[HSE06 on r²SCAN+rVV10 geometries] a 4-layer stack of MoSe2 in AbA BcB CaC AcA stacking, sites lettered from the bottom, anions in capitals (remark: not checked against measurements): contribution of layer 1 from the bottom to the conduction band minimum = 23 %, contribution of layer 2 from the bottom to the conduction band minimum = 39 %, contribution of layer 3 from the bottom to the conduction band minimum = 28 %, contribution of layer 4 from the bottom to the conduction band minimum = 11 %